First-principles data

Within DD-PBE0 on HSE06 geometries, F on O's site in rutile TiO2 (P42/mnm) (charge 0, spin 1/2, about Cs symmetry, nucleus: Ti with 5 O at 1.98 to 2.04 Å and 1 F at 2.08 Å, with the most spin) (remark: not checked against measurements) is found to have a nuclear quadrupole coupling constant CQ of ⁴⁷Ti of 17.4 MHz.